| Crystal | System | Functional | Remark | Result |
|---|---|---|---|---|
| gas-phase reaction B(NHMe)3 → BH(NHMe)2 + HN=CH2 | - | r2SCAN-D4//PBE0-D3(BJ) | not checked against measurements | reaction enthalpy at 298 K 181.5 kJ mol⁻¹ |
| the gas-phase reaction Ir(MeCp)(cod) → IrH(cod) + cyclo[C(CH2)CHCHCHCH] | cod: 1,5-cyclooctadiene | r2SCAN+rVV10//PBE0-D3(BJ) | not checked against measurements | reaction enthalpy at 298 K 351.9 kJ mol⁻¹ |
| gas-phase reaction As(OiPr)3 → As(OH)(OiPr)2 + propene | - | ωB97M(2)//PBE0-D3(BJ) | not checked against measurements | reaction enthalpy at 298 K 64.3 kJ mol⁻¹ |
| the gas-phase insertion TaF5 + SiF2 → Ta(SiF3)F4 | - | PW6B95-D3(BJ)//ωB97X-D3(BJ) | the same calculation in ωB97M-V missed its lab check on transition metals' reaction enthalpies | enthalpy of reaction at 298 K -95.3 kJ mol⁻¹ |
| vapor-phase ligand metathesis of MoI$_{4}$ with AlH$_{3}$ giving MoHI$_{3}$ and AlH$_{2}$I | - | r2SCAN-D4//ωB97X-D3(BJ) | not checked against measurements | enthalpy of reaction at 298 K -20.4 kJ mol⁻¹ |
| gas-phase reaction Zn(C2H5)Cl → Zn(C2H5) + Cl | - | rev-vdW-DF2//PBE0-D3(BJ) | not checked against measurements | reaction enthalpy at 298 K 433.9 kJ mol⁻¹ |
| the gas-phase reaction RhCl(CO)2 + SiH4 → RhH(CO)2 + SiH3Cl | - | ωB97M-V//PBE0-D3(BJ) | not checked against measurements | reaction enthalpy at 298 K -2.4 kJ mol⁻¹; Gibbs free energy change of the reaction at 298 K and 1 bar -8 kJ mol⁻¹; Gibbs free energy change of the reaction at 500 K and 1 bar -13 kJ mol⁻¹; Gibbs free energy change of the reaction at 700 K and 1 bar -19 kJ mol⁻¹ |
| homogeneous gas-phase protolytic reaction between Ga(CH$_{3}$)$_{3}$ and HCOOH producing Ga(HCOO)(CH$_{3}$)$_{2}$ and CH$_{4}$ | - | PBE0-D3(BJ)//ωB97X-D3(BJ) | - | enthalpy of reaction at 298 K -150.9 kJ mol⁻¹ |
| gas-phase reaction Ir(MeCp)(cod) → Ir(MeCp) + cod | cod: 1,5-cyclooctadiene | CCSD(T)//PBE0-D3(BJ) | not checked against measurements | reaction enthalpy at 298 K 509.3 kJ mol⁻¹ |
| gas-phase reaction Ba(NEtMe)2 → BaH(NEtMe) + MeN=CHMe | - | CCSD(T)//PBE0-D3(BJ) | not checked against measurements | reaction enthalpy at 298 K 153.9 kJ mol⁻¹ |
| homogeneous gas-phase protolytic reaction between Al(CH$_{3}$)$_{2}$Cl and H$_{2}$O$_{2}$ producing Al(CH$_{3}$)$_{2}$(OOH) and HCl | - | r2SCAN-D4//ωB97X-D3(BJ) | - | enthalpy of reaction at 298 K 13.8 kJ mol⁻¹ |
| the gas-phase reaction Ru(hfac)2(CO)2 → Ru(hfac)2(CO) + CO | hfac: hexafluoroacetylacetonate | ωB97M-V//PBE0-D3(BJ) | this method missed its lab check | reaction enthalpy at 298 K 164.1 kJ mol⁻¹ |
| bimolecular gas-phase insertion step SiH$_{2}$ + NbCl$_{5}$ → Nb(SiH$_{2}$Cl)Cl$_{4}$ | - | ωB97M-V//ωB97X-D3(BJ) | this method missed its lab check on transition metals' reaction enthalpies | enthalpy of reaction at 298 K -227.8 kJ mol⁻¹; molar Gibbs energy change on reaction at 100 °C and a pressure of 1 bar -171.1 kJ mol⁻¹; molar Gibbs energy change on reaction at 200 °C and a pressure of 1 bar -155.7 kJ mol⁻¹; molar Gibbs energy change on reaction at 300 °C and a pressure of 1 bar -140.5 kJ mol⁻¹; molar Gibbs energy change on reaction at 400 °C and a pressure of 1 bar -125.3 kJ mol⁻¹ |
| vapor-phase ligand metathesis of GeCl$_{4}$ with AlI$_{3}$ giving GeCl$_{3}$I and AlClI$_{2}$ | - | PBE0-D3(BJ)//ωB97X-D3(BJ) | not checked against measurements | enthalpy of reaction at 298 K -16.8 kJ mol⁻¹ |
| gas-phase reaction AsH2(iPr) → AsH + C3H8 | - | r2SCAN-D4//PBE0-D3(BJ) | not checked against measurements | reaction enthalpy at 298 K 124.4 kJ mol⁻¹ |
| the gas-phase reaction Rh(EtCp)(chd) → Rh(cyclo[CH2CHCHCHCHCH])(EtCp) + H | chd: 1,3-cyclohexadiene | ωB97M-V//PBE0-D3(BJ) | not checked against measurements | reaction enthalpy at 298 K 339.5 kJ mol⁻¹ |
| gas-phase reaction cod → cyclo[CCH2CH2CHCHCH2CH2CH] + H | cod: 1,5-cyclooctadiene | rev-vdW-DF2//PBE0-D3(BJ) | not checked against measurements | reaction enthalpy at 298 K 425.8 kJ mol⁻¹ |
| gas-phase abstraction pathway from MoOCl$_{4}$ + SiCl$_{3}$ to MoOCl$_{3}$ + SiCl$_{4}$ | - | PBE0-D3(BJ)//ωB97X-D3(BJ) | the same calculation in ωB97M-V missed its lab check on transition metals' reaction enthalpies | enthalpy of reaction at 298 K -244.9 kJ mol⁻¹ |
| gas-phase reaction Al(OEt)3 → AlH(OEt)2 + MeCHO | - | ωB97M(2)//PBE0-D3(BJ) | not checked against measurements | reaction enthalpy at 298 K 182.0 kJ mol⁻¹ |
| the gas-phase abstraction TiI4 + H → TiI3 + HI | - | PBE0-D3(BJ)//ωB97X-D3(BJ) | the same calculation in ωB97M-V missed its lab check on transition metals' reaction enthalpies | enthalpy of reaction at 298 K -63.4 kJ mol⁻¹ |
| the gas-phase reaction Ti(N(CH3)2)2Cl2 → Ti(CH3NCH2)Cl2 + HN(CH3)2 | - | PBE0-D3(BJ) | not checked against measurements | reaction enthalpy at 298 K 213.2 kJ mol⁻¹; entropy change of the reaction at 298 K and 1 bar 170 J/(mol K) |
| gas-phase protolysis Ir(EtCp)(cod) + CH3OH → Ir(CH3O)(cod) + EtCpH | EtCpH: 1-ethylcyclopentadiene, cod: 1,5-cyclooctadiene | PW6B95-D3(BJ)//ωB97X-D3(BJ) | the same calculation in ωB97M-V missed its lab check on transition metals' reaction enthalpies | enthalpy of reaction at 298 K 190.4 kJ mol⁻¹ |
| gas-phase reaction Si(OEt)4 → SiH(OEt)3 + MeCHO | - | ωB97M-V//PBE0-D3(BJ) | not checked against measurements | reaction enthalpy at 298 K 185.9 kJ mol⁻¹; Gibbs free energy change of the reaction at 298 K and 1 bar 126 kJ mol⁻¹; Gibbs free energy change of the reaction at 500 K and 1 bar 83 kJ mol⁻¹; Gibbs free energy change of the reaction at 700 K and 1 bar 41 kJ mol⁻¹ |
| the gas-phase protolysis NiCl2 + CH3OH → Ni(CH3O)Cl + HCl | - | ωB97M-V//ωB97X-D3(BJ) | this method missed its lab check on transition metals' reaction enthalpies | enthalpy of reaction at 298 K 56.5 kJ mol⁻¹; molar Gibbs energy change on reaction at 100 °C and a pressure of 1 bar 52.5 kJ mol⁻¹; molar Gibbs energy change on reaction at 200 °C and a pressure of 1 bar 51.7 kJ mol⁻¹; molar Gibbs energy change on reaction at 300 °C and a pressure of 1 bar 50.7 kJ mol⁻¹; molar Gibbs energy change on reaction at 400 °C and a pressure of 1 bar 49.8 kJ mol⁻¹ |
| gas-phase reaction Ti(CH3)2Cp2 → TiCp2 + C2H6 | - | ωB97M(2)//PBE0-D3(BJ) | not checked against measurements | reaction enthalpy at 298 K 30.3 kJ mol⁻¹ |
| gas-phase metathesis of Zn(CH$_{3}$)$_{2}$ with SiH$_{3}$N(CH$_{3}$)$_{2}$ to form Zn(N(CH$_{3}$)$_{2}$)(CH$_{3}$) and SiH$_{3}$CH$_{3}$ | - | ωB97M-V//ωB97X-D3(BJ) | not checked against measurements | enthalpy of reaction at 298 K 23.8 kJ mol⁻¹; molar Gibbs energy change on reaction at 100 °C and a pressure of 1 bar 23.7 kJ mol⁻¹; molar Gibbs energy change on reaction at 200 °C and a pressure of 1 bar 23.9 kJ mol⁻¹; molar Gibbs energy change on reaction at 300 °C and a pressure of 1 bar 24.2 kJ mol⁻¹; molar Gibbs energy change on reaction at 400 °C and a pressure of 1 bar 24.5 kJ mol⁻¹ |
| the gas-phase reaction SiH3(NHMe) → SiH4 + HN=CH2 | - | ωB97M(2)//PBE0-D3(BJ) | not checked against measurements | reaction enthalpy at 298 K 148.7 kJ mol⁻¹ |
| the gas-phase silylation MoOCl3 + SiH4 → MoO(SiH3)Cl2 + HCl | - | PBE0-D3(BJ)//ωB97X-D3(BJ) | not checked against measurements | enthalpy of reaction at 298 K 54.9 kJ mol⁻¹ |
| gas-phase oxidative addition Ir(MeCp) + NH3 → IrH(MeCp)(NH2) | - | r2SCAN-D4//ωB97X-D3(BJ) | the same calculation in ωB97M-V missed its lab check on transition metals' reaction enthalpies; strong spin-orbit coupling is left out | enthalpy of reaction at 298 K -305.1 kJ mol⁻¹ |
| gas-phase reaction SiH3Cl → SiH2 + HCl | - | rev-vdW-DF2//PBE0-D3(BJ) | not checked against measurements | reaction enthalpy at 298 K 305.5 kJ mol⁻¹ |
| the gas-phase reaction HfCp2Cl2 → HfCpCl2 + Cp | - | rev-vdW-DF2//PBE0-D3(BJ) | not checked against measurements | reaction enthalpy at 298 K 365.0 kJ mol⁻¹ |
| gas-phase reaction Si(CH3)3(OCH3) + Si(NH2)(OSiH3)3 → Si(CH3)3(NHSi(OSiH3)3) + CH3OH | second reactant: a molecular model of an amino group on oxide; surface modeled: silicon oxynitride | ωB97M-V//ωB97X-D3(BJ) | not checked against measurements | enthalpy of reaction at 298 K 29.0 kJ mol⁻¹; molar Gibbs energy change on reaction at 100 °C and a pressure of 1 bar 41.9 kJ mol⁻¹; molar Gibbs energy change on reaction at 200 °C and a pressure of 1 bar 45.8 kJ mol⁻¹; molar Gibbs energy change on reaction at 300 °C and a pressure of 1 bar 49.7 kJ mol⁻¹; molar Gibbs energy change on reaction at 400 °C and a pressure of 1 bar 53.8 kJ mol⁻¹ |